Computed values

Within DFT (LDA), InBSb$_2$ (space group R3m) is found to have a cell volume per atom of 25.0 Å3/atom.
Within MACE-MPA-0 (machine-learned potential), a sheet of GeS is found to have a mean 2D Young's modulus of 23.00 N/m.